Computed values

| Crystal | Space group | Case | Theory | Result |
|---|---|---|---|---|
| MnFe2Ni | P4mm | (110) surface, 5.2 Å film | PBEsol | total magnetic moment per atom 2.37 μ_B/atom |
| BiNO4 | Aem2, #39 | two-dimensional crystal, 2 monolayers | rVV10 | valence band maximum below the vacuum level 8.19 eV |